Ni–amorphous ZrO2 interface by r2SCAN meta-GGA (remark: a learned potential made the glass; this method failed a lab check: effective work function on HfO₂) -> effective work function of the metal on the dielectric 4.30 eV
P6/mmm BaAg5(0001) on Fm-3m CaSe(100) by r2SCAN+rVV10 with HSE06 band edges (remark: this method failed a lab check: a barrier's change between two metals on one substrate) -> ΦBn 0.730 eV, ΦBp 2.12 eV
P4/nmm HfSiS(001) on Fm-3m BaSe(100) by r2SCAN+rVV10 -> shortest distance across the interface 3.43 Å, interface dipole Δ 0.453 eV
YOF(0001)/Sm2O2S(0001) heterojunction by r2SCAN+rVV10 with HSE06 band edges (remark: 4f levels left out) -> Ev(YOF) - Ev(Sm2O2S) -0.782 eV, Ec(YOF) - Ec(Sm2O2S) 1.94 eV
AlLaO6ScY(100) in P42/n by r2SCAN meta-GGA -> E_surf 1.58 J m-2
Ir(001)/ZrSiO4(101) interface by r2SCAN+rVV10 (remark: this method failed a lab check: a work of adhesion's change between two substrates) -> W_sep 1.83 J m-2, effective work of adhesion min(W_sep, 2γ_metal) 1.83 J m-2, Young's contact angle 119 degrees
InAs0.875Sb0.125/In0.5625Al0.4375As grown on GaSb(001) by HSE06+SOC -> Ec(In0.5625Al0.4375As) - Ec(InAs0.875Sb0.125) 0.527 eV, Ev(InAs0.875Sb0.125) - Ev(In0.5625Al0.4375As) 0.225 eV, calculated energy gap of InAs0.875Sb0.125 0.135 eV, calculated energy gap of In0.5625Al0.4375As 0.887 eV
BeSe(110) on top of CaPtO3(001), lattice match 2 by r2SCAN+rVV10 -> shortest distance across the interface 1.46 Å